Pd₄Ca₃Ge₄ (Immm) by DFT (r2SCAN) => modulus of rigidity 30 GPa, Young's modulus of elasticity 82 GPa
MgZr5N6 (P-3m1) by r2SCAN+rVV10 => difference in %R between polarizations (λ = 633 nm) 4 points
Ga₂CaP₂ (P6₃/mmc) by DFT (r2SCAN) => formation energy from the elements -0.8 eV atom⁻¹
Ni₄La₂GeP₃ (P4mm) by r2SCAN, quasi-harmonic to first order => mean linear thermal expansion coefficient at 300 K from r2SCAN 20.2 10⁻⁶/K, r2SCAN-calculated mean Grüneisen constant at 300 K 2.045, r2SCAN thermal pressure coefficient at 300 K 4.99 MPa/K
Sc₃GeS₂ (Immm) by r2SCAN+rVV10 => formation energy from the elements -1.8 eV atom⁻¹
GdScO3 (Pnma) by hybrid DFT (HSE06) => computed min. direct gap 6.19 eV, computed fundamental gap including spin–orbit effects 6.16 eV
TaCu₃Te₄ (P4̄3m) by r2SCAN with the gap of HSE06, with independent particles => highest principal refractive index n_max (λ → ∞) 2.91, single-oscillator energy E0 4.3 eV
Ti₄MgN₅ (I4/m) by DFT (r2SCAN) => lowest principal value of ρe-ph at 300 K from r2SCAN with any correction for spin-orbit interaction 16.42 micro-ohm cm
MgPo (F4̄3m) by r2SCAN, without spin-orbit coupling, over all directions => effective mass of electrons 0.12 m_e
ZrNb2C2 (Immm) by phonons alone in r2SCAN, at 300 K => conduction-electron mean free path at 300 K calculated with r2SCAN plus any correction for spin-orbit interaction 10.3 nm, ρph(300 K) 17.57 micro-ohm cm
Li₂MnVP₂O₈F₂ (P1̄) by r2SCAN+U => formation energy from the elements -2.6 eV atom⁻¹
rhombohedral BS by r2SCAN+rVV10 => net magnetic moment μ 0.0 μ_B/atom